Computed values

transition-state theory on HSE06-D3(BJ)//r2SCAN+rVV10 gives the reaction Mo(CO)6 → MoC6O6(NH2)* (in which the surface's Si-N bond parts, with what it took from the surface in brackets) at a full inhibitor layer of butyltrihydroxysilane (bound by Si(nBu)(OH)3 + NH2* → SiC4H11O3* + NH3; 3.4 per nm²) on a-Si3N4 with an areal density of 4.3 per nm² for NH2 and 4.3 per nm² for NH (1.16 nm² supercell, gas pressure 10 Pa) (remark: not checked against measurements; from a constrained structure, not a true saddle; its edge-sharing tetrahedra may be unusually reactive; one patch of a glass that a learned potential made; the final products' energy is unknown; the slab has a lower form; with estimated vibrations) a lg(r_net / s⁻¹) per site, competing pathways excluded, T = 150 °C of -48.2, a lg(r_net / s⁻¹) per site, competing pathways excluded, T = 250 °C of -39.1 and a lg(r_net / s⁻¹) per site, competing pathways excluded, T = 350 °C of -32.8.

transition-state theory on optB88-vdW//r2SCAN+rVV10 predicts that the reaction O-H* + Mo(cht)(CO)3 → O-Mo(CO)3(cht·H)* (Mo(cht)(CO)3 = tricarbonyl(cycloheptatriene)molybdenum) at a full inhibitor layer of (dimethylamino)trimethylsilane (bound by SiMe3(NMe2) + H* → SiC3H9* + C2H7N; 2.8 per nm²) on a-SiO2 with an OH site density of 4.1 sites/nm² (1.45 nm² supercell, gas pressure 10 Pa) (remark: not checked against measurements; an upper limit; from a constrained structure, not a true saddle; one patch of a glass that a learned potential made; the final products' energy is unknown; the slab has a lower form; the true top may be higher; with estimated vibrations) has a lg(r_net / s⁻¹) per site, competing pathways excluded, T = 150 °C of -19.3, a lg(r_net / s⁻¹) per site, competing pathways excluded, T = 250 °C of -15.9 and a lg(r_net / s⁻¹) per site, competing pathways excluded, T = 350 °C of -13.6.

transition-state theory on optB88-vdW//r2SCAN+rVV10 predicts that the reaction Ru(tmm)(CO)3 → C7H5O3Ru* + H* (by C-H scission; Ru(tmm)(CO)3 = tricarbonyl(trimethylenemethane)ruthenium) at a full inhibitor layer of acetic acid (bound by AcOH → C2H3O2* + ½ H2; 7.6 per nm²) on Ru(0001) (clean surface) (1.57 nm² supercell, gas pressure 10 Pa) (remark: not checked against measurements; from a constrained structure, not a true saddle; the final products' energy is unknown; the inhibitors move aside, over an unknown barrier; with estimated vibrations) has a lg(r_net / s⁻¹) per site, competing pathways excluded, T = 150 °C of -62.6, a lg(r_net / s⁻¹) per site, competing pathways excluded, T = 250 °C of -50.9 and a lg(r_net / s⁻¹) per site, competing pathways excluded, T = 350 °C of -42.9.

transition-state theory on rev-vdW-DF2//r2SCAN+rVV10 gives the reaction [C4H11O3Si]H* + HfCl4 → [C4H11O3Si]HfCl3* + HCl at a full inhibitor layer of butyltrihydroxysilane (bound by Si(nBu)(OH)3 → SiC4H11O3* + ½ H2; 5.4 per nm²) on W(110) (clean surface) (1.48 nm² supercell, gas pressure 10 Pa) (remark: not checked against measurements; a product has no bond to the surface, and might desorb; from a constrained structure, not a true saddle; the separated products may be too high; with estimated vibrations) a lg(r_net / s⁻¹) per site, competing pathways excluded, T = 150 °C of -19.9, a lg(r_net / s⁻¹) per site, competing pathways excluded, T = 250 °C of -16.4 and a lg(r_net / s⁻¹) per site, competing pathways excluded, T = 350 °C of -13.9.

transition-state theory on optB88-vdW//r2SCAN+rVV10 gives the reaction O-H* + HfCp2Cl2 → O-Hf(C5H5)Cl2* + CpH (HfCp2Cl2 = dichlorobis(cyclopentadienyl)hafnium) at a full inhibitor layer of (dimethylamino)trimethylsilane (bound by SiMe3(NMe2) + H* → SiC3H9* + C2H7N; 2.5 per nm²), less one molecule per cell, on a-HfO2 with an OH site density of 6.7 sites/nm² (1.19 nm² supercell, gas pressure 10 Pa) (remark: not checked against measurements; from a constrained structure, not a true saddle; one patch of a glass that a learned potential made; other bonds change too; with estimated vibrations) a lg(r_net / s⁻¹) per site, competing pathways excluded, T = 150 °C of -17.5, a lg(r_net / s⁻¹) per site, competing pathways excluded, T = 250 °C of -13.9 and a lg(r_net / s⁻¹) per site, competing pathways excluded, T = 350 °C of -12.0.

transition-state theory on r2SCAN+rVV10 predicts that the reaction O-[C3H9Si]* + Hf(NMe2)4 → O-Hf(NMe2)3* + [C3H9Si]NMe2 (Hf(NMe2)4 = tetrakis(dimethylamido)hafnium) at a full inhibitor layer of (dimethylamino)trimethylsilane (bound by SiMe3(NMe2) + H* → SiC3H9* + C2H7N; 2.7 per nm²) on a-Al2O3 with an OH site density of 7.2 sites/nm² (1.11 nm² supercell, gas pressure 10 Pa) (remark: not checked against measurements; from a constrained structure, not a true saddle; one patch of a glass that a learned potential made; the slab has a lower form; the true top may be higher; with estimated vibrations) has a lg(r_net / s⁻¹) per site, competing pathways excluded, T = 150 °C of -23.9, a lg(r_net / s⁻¹) per site, competing pathways excluded, T = 250 °C of -20.4 and a lg(r_net / s⁻¹) per site, competing pathways excluded, T = 350 °C of -17.9.

transition-state theory on optB88-vdW//r2SCAN+rVV10 predicts that the reaction [C6H17N2Si]* + Mo(NMe2)4 → NMe2* + [C6H17N2Si]Mo(NMe2)3* (Mo(NMe2)4 = tetrakis(dimethylamido)molybdenum) at a full inhibitor layer of bis(dimethylamino)dimethylsilane (bound by SiMe2(NMe2)2 → SiC6H17N2* + ½ H2; 2.0 per nm²) on Mo(110) (clean surface) (1.54 nm² supercell, gas pressure 10 Pa) (remark: not checked against measurements; a structure isn't fully relaxed; from a constrained structure, not a true saddle; its electronic state is in doubt; the final products' energy is unknown; with estimated vibrations) has a lg(r_net / s⁻¹) per site, competing pathways excluded, T = 150 °C of -40.9, a lg(r_net / s⁻¹) per site, competing pathways excluded, T = 250 °C of -34.1 and a lg(r_net / s⁻¹) per site, competing pathways excluded, T = 350 °C of -29.5.

transition-state theory on r2SCAN+rVV10 gives the reaction C3H9OSi* + H2 → C3H10OSi + H* at a full inhibitor layer of (dimethylamino)trimethylsilane (bound by SiMe3(NMe2) + H* → SiC3H9* + C2H7N; 3.4 per nm²) on a-TiO2 with an OH site density of 4.1 sites/nm² (1.46 nm² supercell, gas pressure 10 Pa) (remark: this method missed its lab check on layers' densities and losses; one patch of a glass that a learned potential made) a lg(r_net / s⁻¹) per site, competing pathways excluded, T = 150 °C of -18.5, a lg(r_net / s⁻¹) per site, competing pathways excluded, T = 250 °C of -13.8, a lg(r_net / s⁻¹) per site, competing pathways excluded, T = 350 °C of -10.9 and a lg(r_net / s⁻¹) per site, competing pathways excluded, T = 450 °C of -9.0.

transition-state theory on rev-vdW-DF2//r2SCAN+rVV10 predicts that the reaction [C4H9S]* + HfCp2Cl2 → Cl* + [C4H9S]Hf(C5H5)2Cl (HfCp2Cl2 = dichlorobis(cyclopentadienyl)hafnium) at a full inhibitor layer of butanethiol (bound by BuSH → C4H9S* + ½ H2; 6.1 per nm²) on Cu(111) (clean surface) (1.48 nm² supercell, gas pressure 10 Pa) (remark: not checked against measurements; a structure isn't fully relaxed; an inhibitor lifts off the surface, over an unknown barrier; from a constrained structure, not a true saddle; its electronic state is in doubt; the final products' energy is unknown; with estimated vibrations) has a lg(r_net / s⁻¹) per site, competing pathways excluded, T = 150 °C of -31.0, a lg(r_net / s⁻¹) per site, competing pathways excluded, T = 250 °C of -25.3 and a lg(r_net / s⁻¹) per site, competing pathways excluded, T = 350 °C of -21.4.

transition-state theory on optB88-vdW//r2SCAN+rVV10 gives the reaction [C6H4N3]* + Ru(tmm)(CO)3 → [C6H4N3]Ru(tmm)(CO)2* + CO (Ru(tmm)(CO)3 = tricarbonyl(trimethylenemethane)ruthenium) at a full inhibitor layer of benzotriazole (bound by benzotriazole → C6H4N3* + ½ H2; 5.0 per nm²), less one molecule per cell, on clean (100)-oriented TiN surface (1.78 nm² supercell, gas pressure 10 Pa) (remark: not checked against measurements; from a constrained structure, not a true saddle; the final products' energy is unknown; with estimated vibrations) a lg(r_net / s⁻¹) per site, competing pathways excluded, T = 150 °C of -57.2, a lg(r_net / s⁻¹) per site, competing pathways excluded, T = 250 °C of -46.8 and a lg(r_net / s⁻¹) per site, competing pathways excluded, T = 350 °C of -39.6.

transition-state theory on r2SCAN+rVV10 gives the reaction O-H* + Hf(NMe2)4 → O-Hf(NMe2)3* + HNMe2 (Hf(NMe2)4 = tetrakis(dimethylamido)hafnium) on hydroxylated m-ZrO2(-111) slab carrying 4.5 bridging OH per nm² (1.33 nm² supercell, gas pressure 10 Pa) (remark: this method missed its lab check on sticking probabilities; includes a rearrangement of the surface) a lg(r_net / s⁻¹) per site, competing pathways excluded, T = 150 °C of 4.1, a lg(r_net / s⁻¹) per site, competing pathways excluded, T = 250 °C of 4.1, a lg(r_net / s⁻¹) per site, competing pathways excluded, T = 350 °C of 4.0 and a lg(r_net / s⁻¹) per site, competing pathways excluded, T = 450 °C of 4.0.